## In2Ga3As5 [C2], (100) surface, 13.8 Å film
MACE-MPA-0 (machine-learned potential) results
specific surface energy: 0.71 J m-2